Simulation summary

With optB88-vdW, we obtain for an In substitutional on Si in WGeSi [I4mm] (20% In-doped) a N(E) within ~0.4 eV of E_F of 0.278 states/eV per atom.
With DFT-LDA, we obtain for Br substituting for S in zinc-blende ZnS [F-43m] (1 in 16) (remark: doubtful) a substitutional energy of 2.18 eV.
Calculations on the (0 0 1) face of TiAl4 [Immm] (7.0-Å-thick slab) with EAM (force field) yield a surface formation energy of 0.96 J/m2.
With DFT (PBE), we obtain for the (11-20) face of ordered CsBr0.5Cl0.5 [R-3m] (10.0-Å-thick slab) a calculated electronic band gap of 4.00 eV.
Calculations on the (0 1 0) face of PtNiSn2 [Pnnm] (3.5-Å-thick slab) with DFT (PBE) yield a ⟨d_NN⟩ of 2.595 Å, a separation of the film's two opposite outermost atomic planes of 1.798 Å and a shortest interatomic distance of 2.581 Å.
With DFT-LDA, we obtain for the (1 0 0) face of beta-Ga2O3 (6.0-Å-thick slab) an E_vac − E_VBM of 7.39 eV.
Calculations on a Cu substitutional on Au (6-fold site) in Au2Pb [C2/m] (+2.4% biaxial strain in the (110) plane, 1/24 doping) with PBEsol+D3(BJ) yield a calculated occupied-unoccupied gap of 0.000 eV.
With DFT (r2SCAN), we obtain for the (11-20) surface of MnZn4Se5 [R3m] (6.1 Å film) an electron affinity of 3.98 eV.
Calculations on the (1 1 0) face of ordered Ge0.5Si0.5O2 [C222_1] (10.2-Å-thick slab) with DFT (PBE) yield a ⟨d_NN⟩ of 1.667 Å, a separation of the film's two opposite outermost atomic planes of 6.911 Å and a shortest interatomic distance of 1.630 Å.
With DFT-LDA, we obtain for the (101) surface of PdPb2 [I4/mcm] (9.1 Å film) a workfunction of 4.04 eV.
With DFT (r2SCAN), we obtain for a Pb substitutional on In in ordered Sc0.6In0.4N [C2/m] (1 out of 6) a substitutional energy of 2.82 eV.
Calculations on MoSeTe [Cm] with PET-OMat-S+D3(BJ) (machine-learned potential) yield a VRH shear modulus G of 32.39 GPa, a VRH-averaged elastic modulus E of 81.05 GPa and a polycrystalline Poisson's ratio ν (Hill average) of 0.251.
Calculations on Cu2WS2Se2 [Fmm2] with PET-MAD-S 1.6+D3(BJ) (machine-learned potential) yield a bulk modulus K of 30 GPa.
Calculations on TaTiO4 [Cmmm] with SevenNet-l3i5 (machine-learned potential) yield an E_form of -2.85 eV atom⁻¹.
Calculations on the (1 1 1) face of L12 MnNi3 [Pm-3m] (4.1-Å-thick slab) with RPBE (remark: doubtful: it includes the strain energy of another functional's geometry) yield a surface formation energy of 1.74 J/m2.
Calculations on NbWCr2N2 [P4mm] with DFT (PBE) yield a volume per atom of 11.0 A^3/atom.
With rVV10, we obtain for a Ti substitutional on Sb (site 2 of 2) in GeBi2Sb2Se7 [P3m1] (1 out of 6) (remark: doubtful: the moment doesn't fit the electron count, so bands are partly filled on this k-mesh) a total magnetization of the cell of 0.751 μB and a maximum local spin moment of 0.633 μB.
With DFT-LDA, we obtain for the (11-20) surface of GeSnSSe [R3m] (6.0 Å film) (remark: doubtful: it includes the strain energy of another functional's geometry) a surface formation energy of 0.57 J/m2.
Calculations on the (0 0 1) face of TiCoSi [Pnma] (13.8-Å-thick slab) with rev-vdW-DF2 (remark: doubtful: it includes the strain energy of another functional's geometry) yield a surface formation energy of 3.02 J/m2.
Calculations on P substituting for N in KCNS [Pbcm] (1 in 8) with DFT (PBEsol) yield a calculated maximum gap around the Fermi energy of 2.659 eV and a calculated occupied-unoccupied gap of 2.659 eV.
With revPBE, we obtain for TiTaNbC3 [P3m1] a N(E) within ~0.4 eV of E_F of 0.330 states/eV per atom.
Calculations on a Fe substitutional on Mn in Mn2Co4TlGa [R-3m] (1 out of 8) with DFT (PBE) (remark: doubtful) yield a N(E) within ~0.4 eV of E_F of 0.730 states/eV per atom and a spin polarisation near the Fermi level of 22.44 %.
With DFT (PBE), we obtain for a La substitutional on Sr (12-fold site) in Ruddlesden–Popper Sr3Ti2O7 [I4/mmm] (1 out of 6) (remark: doubtful: the moment doesn't fit the electron count, so bands are partly filled on this k-mesh) a total magnetization of the cell of 0.697 μB and a maximum local spin moment of 0.116 μB.
Calculations on a 2D slab of Bi2Te2Se [R-3m] (2L) with DFT-LDA yield an energy of cleavage of 0.27 J/m2.
Calculations on tetragonal PbTiO3 [P4mm] with hybrid DFT (HSE06) yield a calculated maximum gap around the Fermi energy of 3.218 eV and a calculated occupied-unoccupied gap of 3.218 eV.
Calculations on Ta2Nb4O15 [Cm] with LAK (remark: doubtful: it includes the strain energy of another functional's geometry) yield a formation energy referenced to the Cm phases of Ta2O5 and Nb2O5 of -5.903 meV/atom.
Calculations on GaAl6P7 [Cm] with hybrid DFT (HSE06) yield a calculated maximum gap around the Fermi energy of 2.219 eV and a calculated occupied-unoccupied gap of 2.219 eV.
Calculations on the (0 1 0) face of TaW [Cmmm] (4.6-Å-thick slab) with DFT (PBE) yield a N(E) within ~0.2 eV of E_F of 1.276 states/eV per atom.
Experimentally, LiNO3 (R-3c) has a formation enthalpy of -115.35 kcal/mol (298 K). Calculations on LiNO3 [R-3c] with DFT (r2SCAN) (remark: doubtful: it includes the strain energy of another functional's geometry) yield an E_form of -1.04 eV atom⁻¹.
With DFT (PBEsol), we obtain for a Sn substitutional on Hf (site 2 of 2) in ordered Hf0.6Zr0.4N [C2/m] (1 out of 9) a N(E) within ~0.4 eV of E_F of 0.294 states/eV per atom.
Calculations on a 2D slab of ε-GaTe [P-6m2] (3L) with DFT-LDA yield an electron affinity of 4.16 eV.
With DFT (r2SCAN), we obtain for the (1 1 0) face of LuNbO4 [I4_1/amd] (5.0-Å-thick slab) an electron affinity of 3.48 eV.